Calculated properties

formula; case; method; remark; result
amorphous SiO2 surface with OH at an areal density of 4.1 nm⁻²; "surface O atom (bonded to Si, and to Mo of the adsorbate; 0.5 Å below the adsorbate-free surface's top heavy atom; one of 2 alike) beside the adsorbed product of the step O-H* + (O)2MoCl3* → (O)3MoCl2* + HCl (earlier: MoCl5 binds at O-H and loses Cl as HCl, then the grafted group loses Cl as HCl to another O-H), adsorbed at a surface density of 0.69 × 10¹⁴ per cm²"; PBEsol ΔSCF on r2SCAN+rVV10 geometries; "its lab check passed, but had no case like this; one small patch, and a learned potential made the glass; the surface is metastable, as it has a lower form; the product may have lower forms"; "core-level O 1s binding energy (from the vacuum level of the adsorbate-free surface, calibrated to one measured line) 537.70 eV; core-level O 1s binding-energy shift (relative to the substrate's own line) -0.46 eV"
hydroxylated (-111) surface of monoclinic HfO2 with 2.3 terminal and 2.3 bridging OH groups per nm²; "O atom (bonded to C, and to Hf of the surface; one of 3 alike) of intact adsorbed dicobalt hexacarbonyl tert-butylacetylene, adsorbed at a surface density of 0.76 × 10¹⁴ per cm²"; r2SCAN ΔSCF on r2SCAN+rVV10 geometries; "its lab check passed, but had no case like this; less sure, as electrons probably drifted into a level that the hole pulls down"; "core-level O 1s binding energy (from the vacuum level of the adsorbate-free surface, calibrated to one measured line) 539.37 eV; core-level O 1s binding-energy shift (relative to the substrate's own line) 4.17 eV; final-state (screening) part of the O 1s shift (relative to the substrate's own line) 0.65 eV"